{"compound": "hafnium dioxide", "space_group": "Pca2_1, No. 29", "system": "O_i-Si_Hf pair, charge -1, spin 1/2, about C1 symmetry, nucleus: O with 1 Si at 1.76 Å, 1 O at 1.98 Å and 2 Hf at 2.13 to 2.26 Å, part of the defect and with the most spin", "method": "r2SCAN on HSE06 geometries", "remark": "this charge is never the stable one; the electron may be partly the host's own; in a test radical the isotropic part was over 25% off the all-electron value", "isotropic ¹⁷O HFCC [MHz]": -92.5, "¹⁷O dipolar hyperfine coupling T (A∥ = a_iso + 2T) [MHz]": -79.8}
{"compound": "HfZrO4", "space_group": "Pc", "system": "Ti on Hf's site next to interstitial H, polar orthorhombic phase, Hf and Zr in alternate (001) planes, charge 0, spin 1/2, about C1 symmetry, nucleus: O with 1 Ti at 2.08 Å, 2 Zr at 2.12 to 2.23 Å and 1 Hf at 2.22 Å, 2.08 Å from the atom with the most spin", "method": "PBEsol on HSE06 geometries", "isotropic ¹⁷O HFCC [MHz]": 2.66, "¹⁷O dipolar hyperfine coupling T (A∥ = a_iso + 2T) [MHz]": -1.69, "¹⁷O quadrupole coupling constant [MHz]": -1.29, "N↑ − N↓ in the atom's Voronoi cell [electrons]": 0.008}
{"compound": "monoclinic ZrO2", "space_group": "P21/c", "system": "Mo on Zr's site, charge -1, spin 3/2, about C1 symmetry, nucleus: O with 3 Zr at 2.09 to 2.16 Å, 2.73 Å from the atom with the most spin", "method": "DD-PBE0 on HSE06 geometries", "isotropic ¹⁷O HFCC [MHz]": -10.8, "¹⁷O dipolar hyperfine coupling T (A∥ = a_iso + 2T) [MHz]": -1.65, "¹⁷O quadrupole coupling constant [MHz]": 1.59, "N↑ − N↓ in the atom's Voronoi cell [electrons]": 0.047}
{"compound": "rutile germanium oxide", "space_group": "P4_2/mnm, No. 136", "system": "Ga_Ge-Al_Ge pair, charge 0, spin 1, about Cs symmetry, nucleus: O with 2 Ge at 1.97 to 2.01 Å and 1 Ga at 2.06 Å, 3.0 Å from the atom with the most spin", "method": "DFT-HSE06", "isotropic ¹⁷O HFCC [MHz]": -27.3, "¹⁷O dipolar hyperfine coupling T (A∥ = a_iso + 2T) [MHz]": -62.8, "¹⁷O quadrupole coupling constant [MHz]": -11.6, "EFG asymmetry parameter η": 0.36, "N↑ − N↓ in the atom's Voronoi cell [electrons]": 0.825, "l = 0 projected spin population in the atom's PAW sphere [electrons]": 0.013}